Computed values

compound & space group & case & functional & remark & result \\
\hline
stibnite Sb$_2$S$_3$ & Pnma & ruthenium at an interstitial site & r2SCAN+rVV10 & - & Bader charge of the Ru atom in charge state +6 0.67 e; Bader charge of the Ru atom in charge state +3 0.64 e; Bader charge of the Ru atom in charge state +2 0.50 e; Bader charge of the Ru atom in charge state -2 0.18 e; Bader charge of the Ru atom in charge state -4 -0.19 e \\
entrance-channel complex of the gas-phase RuOF$_4$ + H$_2$O$_2$ → RuO(OOH)F$_3$ + HF protolysis & - & singlet & PW6B95-D3(BJ)//ωB97X-D3(BJ) (ωB97X-V for some structures) & not checked against measurements & enthalpy relative to the separated reactants at 298 K -46.0 kJ/mol \\